Calculated properties

## AlN, complex formed by a scandium atom occupying an aluminum lattice site and the nitrogen self-interstitial (Sc$_{\mathrm{Al}}$–N$_{\mathrm{i}}$), charge +2, spin 1/2, about Cs symmetry, nucleus: Al with 4 N at 1.83 to 1.93 Å, 1.93 Å from the atom with the most spin, mean of 2 alike
PBEsol on HSE06 geometries results
remark: the isotropic part lacks core polarization
isotropic component of the aluminum-27 hyperfine interaction: 31.5 MHz
b(²⁷Al) = (A$_{∥}$ − A$_{iso}$)/2: 7.58 MHz